formula & symmetry & system & theory & remark & result \\
\hline
wurtzite GaN & P63mc & Sb on N's site, charge +1, spin 1/2, about C1 symmetry, nucleus: Sb with 4 Ga at 2.40 to 2.48 Å, part of the defect and with the most spin & r²SCAN on HSE06 geometries & - & quadrupole coupling eQVzz/h of ¹²¹Sb -662 MHz; net spin on the atom (in its Voronoi cell) 0.366 electrons \\
alpha-Al2O3 & R-3c & Sb on Al's site, charge +1, spin 1/2, about C3 symmetry, nucleus: Sb with 6 O at 2.03 to 2.11 Å, part of the defect and with the most spin & HSE06 & this charge is never the stable one & quadrupole coupling eQVzz/h of ¹²¹Sb 2.99 MHz; field-gradient asymmetry η 0.00; net spin on the atom (in its Voronoi cell) 0.337 electrons; net s spin on the atom (in its PAW sphere) 0.373 electrons; net p spin on the atom (in its PAW sphere) 0.005 electrons; net d spin on the atom (in its PAW sphere) -0.003 electrons \\
Si & - & antimony on a lattice site paired with a vacancy, charge 0, spin 1/2, about Cs symmetry, nucleus: Sb with 3 Si at 2.57 to 2.59 Å, part of the defect, 3.58 Å from the atom with the most spin & DD-PBE0 on HSE06 geometries & the ground state is unsure & quadrupole coupling eQVzz/h of ¹²¹Sb 177 MHz; net spin on the atom (in its Voronoi cell) 0.022 electrons \\
beta-N$_{4}$Si$_{3}$ & - & antimony on the silicon site, charge 0, spin 1/2, about Cs symmetry, nucleus: Sb with 4 N at 1.99 to 2.03 Å, part of the defect and with the most spin & DD-PBE0 on HSE06 geometries & this charge is never the stable one & quadrupole coupling eQVzz/h of ¹²¹Sb -116 MHz; net spin on the atom (in its Voronoi cell) 0.322 electrons \\